r²SCAN molecular dynamics gives one impact of a neutral 25 eV Ar atom on bare α-SiO2 (quartz) (0001), siloxane-closed (incident along the normal, aimed at a point 0.1 Å from the highest Si atom, on a line that passes 1.57 Å from O at the top and 1.51 Å from O 0.1 Å below the top, slab at 0 K) (remark: one trajectory, not a mean) a max. Ar depth relative to the highest host atom (positive below, negative above) of -0.71 Å, a distance of closest approach between the projectile and any O atom of 1.94 Å, a distance of closest approach between the projectile and any Si atom of 1.54 Å, a largest kinetic energy acquired by a recoiling Si atom of the target of 4.13 eV and a largest kinetic energy acquired by a recoiling O atom of the target of 4.64 eV.

G0W0@ωB97X-D3(BJ)//ωB97X-D3(BJ) predicts that gaseous CF3O (name: trifluoromethoxy radical) (remark: not checked against measurements) has a binding energy of occupied level 7, counted from the highest, with levels of like energy grouped of 17.9 eV, a binding energy of occupied level 8, counted from the highest, with levels of like energy grouped of 18.3 eV, a binding energy of occupied level 9, counted from the highest, with levels of like energy grouped of 20.1 eV, a binding energy of occupied level 10, counted from the highest, with levels of like energy grouped of 20.7 eV, a binding energy of occupied level 11, counted from the highest, with levels of like energy grouped of 21.6 eV and a binding energy of occupied level 12, counted from the highest, with levels of like energy grouped of 24.1 eV.